At the r²SCAN level, rhombohedral Ba₂Au₆AlBi (#166) shows an imaginary part of the dielectric constant due to interband transitions at 0.5 eV of 51, an imaginary part of the dielectric constant due to interband transitions at 0.75 eV of 45, an imaginary part of the dielectric constant due to interband transitions at 1 eV of 36, an imaginary part of the dielectric constant due to interband transitions at 1.25 eV of 27, an imaginary part of the dielectric constant due to interband transitions at 1.5 eV of 24 and an imaginary part of the dielectric constant due to interband transitions at 2 eV of 17.